Calculated properties

| Crystal | System | Theory | Remark | Result |
|---|---|---|---|---|
| OH/NH-covered β-Si3N4(0001), with 6.0 OH nm⁻² and 6.0 NH nm⁻² | reaction N-H* + Ru(C6H6)(chd) → N-Ru(C6H6)(chd·H)* (Ru(C6H6)(chd) = (benzene)(1,3-cyclohexadiene)ruthenium), 1.50 nm² periodic slab, gas held at 10 Pa | transition-state theory on ωB97M-V//r2SCAN+rVV10 | r2SCAN+rVV10 missed its lab check on sticking probabilities; a higher saddle may lie on the way; a lower path may exist; a spin crossing wasn't calculated; other bonds change too; the saddle may be that of another motion; the slab has a lower form; with estimated vibrations | log10 of the first-order rate constant for reaction of the adsorbed species, in s⁻¹, at 250 °C -15.3 |
| bare W(110) | reaction HfCp2Cl2 → C10H9Cl2Hf* + H* (by C-H scission; HfCp2Cl2 = dichlorobis(cyclopentadienyl)hafnium) at a full inhibitor layer of butanethiol (bound by BuSH → C4H9S* + ½ H2; 6.1 per nm²), 1.48 nm² cell, gas at 10 Pa | transition-state theory on rev-vdW-DF2//r2SCAN+rVV10 | not checked against measurements; from a constrained structure, not a true saddle; the inhibitors move aside, over an unknown barrier; with estimated vibrations | log10 of the first-order rate constant for reaction of the adsorbed species, in s⁻¹, at 250 °C -56.2 |
| methylated amorphous SiO2 (a model of SiOCH), with 2.8 Si-CH3 and 1.4 OH per nm², carrying the product of O-H* + CoCp(CO)2 → O-Co(CO)2* + CpH | reaction Co(CO)2* + H2 → CoH(CO)2* + H* (with that H on an atom that held the fragment), 1.45 nm² periodic slab, gas held at 10 Pa | transition-state theory on rev-vdW-DF2//r2SCAN+rVV10 | not checked against measurements; one patch of a glass that a learned potential made; the slab may have a lower form; with estimated vibrations | log10 of the first-order rate constant for reaction of the adsorbed species, in s⁻¹, at 250 °C 8.8 |
| clean TiN(100) surface | reaction MoCl5 → MoCl4* + Cl* at a full inhibitor layer of CF3C2H4SH (bound by CF3C2H4SH → C3H4SF3* + ½ H2; 5.6 per nm²), 1.78 nm² periodic slab, gas held at 10 Pa | transition-state theory on rev-vdW-DF2//r2SCAN+rVV10 | not checked against measurements; from a constrained structure, not a true saddle; the top may be a constrained point on the way into the layer; with estimated vibrations | log10 of the first-order rate constant for reaction of the adsorbed species, in s⁻¹, at 400 °C -28.1 |
| a-HfO2 with a surface OH coverage of 6.7 per nm² | reaction O-H* + Hf(NMe2)4 → O-Hf(NMe2)3* + HNMe2 (Hf(NMe2)4 = tetrakis(dimethylamido)hafnium) at a full inhibitor layer of benzoic acid (bound by PhCOOH + OH* → C7H5O2* + H2O; 5.0 per nm²), 1.19 nm² periodic slab, gas held at 10 Pa | transition-state theory on HSE06-D3(BJ)//r2SCAN+rVV10 | not checked against measurements; from a constrained structure, not a true saddle; one patch of a glass that a learned potential made; with estimated vibrations | log10 of the first-order rate constant for reaction of the adsorbed species, in s⁻¹, at 250 °C -79.3 |
| pristine Ru(0001) | reaction [C7H5O2]* + Ru(tmm)(CO)3 → [C7H5O2]Ru(tmm)(CO)2* + CO (Ru(tmm)(CO)3 = tricarbonyl(trimethylenemethane)ruthenium) at a full inhibitor layer of benzoic acid (bound by PhCOOH → C7H5O2* + ½ H2; 1.9 per nm²), 1.57 nm² periodic slab, gas held at 10 Pa | transition-state theory on rev-vdW-DF2//r2SCAN+rVV10 | not checked against measurements; an unconfirmed saddle; with estimated vibrations | log10 of the first-order rate constant for reaction of the adsorbed species, in s⁻¹, at 250 °C -4.6 |
| pristine Cu(111) | reaction Ru(tmm)(CO)3 → Ru(tmm)(CO)2* + CO* (Ru(tmm)(CO)3 = tricarbonyl(trimethylenemethane)ruthenium) at a full inhibitor layer of HCOOH (bound by HCOOH → CHO2* + ½ H2; 6.7 per nm²), less one molecule per cell,, 1.48 nm² periodic slab, gas held at 10 Pa | transition-state theory on rev-vdW-DF2//r2SCAN+rVV10 | not checked against measurements; from a constrained structure, not a true saddle; the inhibitors move aside, over an unknown barrier; the top may be a constrained point on the way into the layer; with estimated vibrations | log10 of the first-order rate constant for reaction of the adsorbed species, in s⁻¹, at 250 °C -1.4 |
| hydroxylated monoclinic ZrO2(-111), with 4.5 bridging OH per nm² | reaction Si(nPr)(OMe)3 → Si(nPr)(OMe)2* + OMe* (with one of the surface's OH pulled off it and onto the Si; Si(nPr)(OMe)3 = trimethoxy(propyl)silane), 1.33 nm² cell, gas at 10 Pa | transition-state theory on ωB97M-V//r2SCAN+rVV10 | r2SCAN+rVV10 missed its lab check on sticking probabilities; a higher saddle may lie on the way; includes a rearrangement of the surface; with estimated vibrations | log10 of the first-order rate constant for reaction of the adsorbed species, in s⁻¹, at 250 °C 7.1 |